Compound, Theory, Remark, Thermodynamic threshold (T = 0 K) [eV]
the gas-phase ion-pair formation e⁻ + LuI2 → LuI⁺ + I⁻ + e⁻, r2SCAN-D4//ωB97X-D3(BJ), not checked against measurements, 7.14